aqueous Si-O scission with OH⁻ as the etching species (Si(OH)$_{3}$-OSi(OSiH$_{3}$)$_{3}$ cluster for SiO$_{2}$) (3 extra explicit H2O, [etchant] = 1 M, associative pathway) was studied in ωB97M-V/C-PCM//B3LYP-D4 (remark: this method missed its lab check), where its Gibbs free energy of the reactant complex relative to the separated reactants at 25 °C equals -15.7 kJ/mol, its Gibbs free energy of the first transition state (Si-O bond formation and H transfer) relative to the separated reactants at 25 °C equals 24.4 kJ/mol, its ΔG of the adduct intermediate with respect to the separate reactants at 25 °C equals -3.1 kJ/mol, its Gibbs free energy change ΔG on going from the separated reactants to the second TS (Si–O scission) at 25 °C equals 15.4 kJ/mol and its relative free energy of the product complex (PC) at 25 °C, with the sum of the isolated reactants set to zero equals -19.9 kJ/mol.

Within r2SCAN meta-GGA, cleavage through a sheet of Mn on Ti sites in the (100) plane of TiN (space group Fm-3m) (2.79 Mn per nm² or 1 per 4 primitive cells of the plane, neutral cell, cut between atomic planes 2.12 Å apart, with Ti and N outermost on both sides) (remark: not checked against measurements) is found to have a relaxed ΔW$_{sep}$ per Mn atom (bulk-to-surface E$_{seg}$, negative if embrittling) of -0.52 eV, a relative change in relaxed W$_{sep}$ vs. the pure crystal of -7.8 % and a relaxed work of separation W$_{sep}$ (both surfaces combined) of 2.73 J/m^2.